First-principles data

When BaSn2Te3 in P-3m1 (+2.4% uniaxial strain along [0001], other dimensions held) is calculated with r2SCAN meta-GGA, the energy relative to the unstrained cell is 3.740 meV/atom and the uniaxial stress, positive in tension is 1.451 GPa.

When TiRuAl2 in F-43m is calculated with DFT-LDA, the computed smallest direct gap is 0.460 eV.

We ran DD-r2SCANH on Rb2MnCl6 in Fm-3m (spins up-up-down-down) and found that its computed band gap is 3.21 eV.

We ran PET-OMAD-S (machine-learned potential) on PdPtBi2O8 in P2/m and found that its volume is 12.9 Å³ per atom.

When Fe4Co4N in I4/mmm (+2.4% shear strain between [110] and [001]) is calculated with r2SCAN meta-GGA, the density of states within about 0.2 eV of the Fermi level is 0.480 states/eV per atom, the spin polarisation near the Fermi level is -39.31 % and the largest spin moment on one atom is 2.843 μB.

We ran PET-OMat-S (machine-learned potential) on Hf5CrCo4 in P4/mmm and found that its bulk modulus is 142 GPa.

When LiGe2P3 in Cc is calculated with DFT (PBEsol), the computed smallest direct gap is 0.841 eV.

When Zn4TeSSe2 in Pm (Pm order with 46% unlike pairs) is calculated with r2SCAN meta-GGA, the volume is 23.3 Å³ per atom.